r2SCAN gives a PtLaSi2(100) slab (space group Cmcm, orthorhombic) an E_vac − EF of 3.9 eV.

BEEF-vdW predicts that CaGdO2 (space group R-3m) has a density of 6.47 g/cc, a decomposition energy (negative if stable) of 107 meV per atom and a Fermi-level density of states of 0.50 per eV per atom.

the study of a defect (r2SCAN, along one configuration coordinate) gives Ge on the S site in niningerite (magnesium sulfide) a defect emission linewidth (FWHM) at room temperature of 0.48 eV and a Huang-Rhys factor of the defect of 17.6.

the study of adsorption in HSE06+D4 (starting from r2SCAN+rVV10's structures) gives an InSb2Se3(10-1) slab (space group C2/m, monoclinic) an oxygen adsorption energy E_ads at the HSE06-D4 level of 0.85 eV.